{"formula": "cubic InP", "sg": "F-43m, No. 216", "case": "magnesium interstitial, charge +2, no free-carrier scattering, 1e20 defects/cm³", "xc": "r²SCAN + T-matrix and Boltzmann transport", "remark": "this method missed its lab check on dopants that give free carriers; the defect's scattering is probably a little low", "mean phonon-defect scattering rate at 0.5 THz (force-constant perturbation only) [ns⁻¹]": 0.014, "mean phonon-defect scattering rate at 1 THz (force-constant perturbation only) [ns⁻¹]": 0.52, "mean phonon-defect scattering rate at 1.5 THz (force-constant perturbation only) [ns⁻¹]": 11, "mean phonon-defect scattering rate at 2 THz (force-constant perturbation only) [ns⁻¹]": 58, "mean phonon-defect scattering rate at 3 THz (force-constant perturbation only) [ns⁻¹]": 81}
{"formula": "Cu2O(100) model of the Cu native oxide, with 5.6 bridging OH sites per nm²", "case": "bis(ethylcyclopentadienyl)ruthenium adsorbed on a full inhibitor layer of butanethiol (bound by BuSH + OH* → C4H9S* + H2O; 5.6 per nm²), 1.43 nm² cell", "xc": "optB88-vdW//r²SCAN+rVV10", "remark": "not checked against measurements; crowded by its periodic images", "molecular adsorption energy, E(surface + molecule) − E(surface) − E(molecule) [eV]": -0.73}
{"formula": "gaseous IrFCl2", "case": "name: dichlorofluoroiridium", "xc": "PBE0-D3(BJ)//ωB97X-D3(BJ)", "remark": "not checked against measurements", "ionization energy without geometry relaxation [eV]": 10.01, "electron affinity (vertical) [eV]": 2.94, "adiabatic electron affinity EA_ad [eV]": 3.15, "vertical electron detachment energy of the anion [eV]": 3.39}
{"formula": "surface reaction Sc(CH3CH(CH2)CH3)I2(ads) → ScI2(ads) + CH3CH(CH2)CH3(ads) on Al3Sc(111) with mixed Al/Sc termination", "xc": "r²SCAN+rVV10//rev-vdW-DF2", "remark": "this method puts whole depositions too far uphill", "reaction energy relative to isolated adsorbed species, without coadsorbate interactions [eV]": 0.24}
{"formula": "amorphous SiO2 with 4.1 OH per nm²", "case": "C atom (in a molecule with no bond to the surface; bonded to 3 H and N; one of 4 alike) of intact adsorbed SiMe2(NMe2)2, coverage 0.69 per nm²", "xc": "r²SCAN ΔSCF on r²SCAN+rVV10 geometries", "remark": "not checked against measurements; one small patch, and a learned potential made the glass; the surface is metastable, as it has a lower form", "ΔEb(C 1s) vs. C bound to 3 H and one N in gaseous (CH3)2Si[N(CH3)2]2 [eV]": 0.35, "ΔBE_initial(C 1s) vs. C bonded to 3 H and N in SiMe2(NMe2)2(g) [eV]": 1.01, "final-state contribution to the C 1s binding-energy shift relative to C bonded to 3 H and N in gas-phase SiMe2(NMe2)2 [eV]": -0.66}
{"formula": "TiSi2", "sg": "Fddd", "case": "interstitial He, another low site, He next to 2 Ti and 1 Si, 1.34 Å from the nearest ideal Si site", "xc": "DFT (r2SCAN)", "q_Bader(He) [e]": -0.15, "Bader atomic volume of helium [Å^3]": 4.0}
{"formula": "Ca2Cu2Ga intermetallic", "sg": "Immm, No. 71", "case": "r2SCAN structure, axes a < b < c", "xc": "hybrid DFT (HSE06)", "Sharvin conductance per unit area through the (111) plane [×10¹⁵ S/m²]": 0.535}
{"formula": "wurtzite AlN", "case": "hafnium at the aluminum position", "xc": "hybrid DFT (HSE06)", "remark": "spin-orbit coupling matters here, and is left out; less sure for a partly filled d or f shell; a lower state may be missing; the host's gap may be too narrow; this method missed its lab check", "(+/0) level relative to the valence band maximum [eV]": 4.94, "(+/0) level's depth below the conduction band minimum [eV]": 0.66}
{"formula": "amorphous InGaZnO_x (In/Ga/Zn molar ratio 3/1/2)", "case": "O atom (bonded to 3 In; 3.12 Å from the defect) at an O vacancy (charge 0; the missing O was bonded to 2 In and 1 Ga; nearest metals In at 1.7 Å, In at 1.9 Å, Ga at 2.3 Å, In at 3.3 Å and In at 3.7 Å)", "xc": "DFT (r2SCAN)", "remark": "such values missed their lab check; a learned potential made the glass; it may ionize in a larger cell", "¹⁷O quadrupolar coupling constant C_Q [MHz]": 6.19, "quadrupolar asymmetry parameter ηQ": 0.50}
{"formula": "lutetium silicide (LuSi)", "sg": "Cmcm, No. 63", "case": "oxygen interstitial", "xc": "RPBE + defect scattering theory", "remark": "not checked against measurements", "Tr(Δρ0)/(3c) (c → 0) [μΩ cm per at.%]": 28.5}
{"formula": "polar orthorhombic (space group No. 29) ZrO2 co-substituted with Al (3.12% of cation sites) and Y (3.12% of cation sites) plus compensating O-site vacancies (1.56% of O sites)", "case": "stress-free, one quasi-random Zr30AlYO63 cell", "xc": "hybrid DFT (HSE06)", "remark": "not checked against measurements", "lattice parameter a [Å]": 5.278, "b lattice parameter [Å]": 5.065, "c-axis length [Å]": 5.099}
{"formula": "O at the Σ3 symmetric tilt boundary with (111) boundary plane and [1-10] tilt axis in fcc Rh", "case": "one solute atom per 0.75 nm²", "xc": "DFT-PBEsol", "remark": "the same calculation in r2SCAN missed its lab check", "segregation energy at the most stable site, relative to an interstitial site in bulk Rh (negative = favorable segregation) [eV]": -0.04}